Simulation summary

We ran RPBE on rescaled r²SCAN geometries on the Mn_Cu + H_i defect complex in Cu (space group Fm-3m, No. 225) (supercell, N$_{sites}$ = 108) (remark: not checked against measurements) and found that its binding energy (most stable structure identified, positive for attraction and negative for repulsion) is 0.044 eV.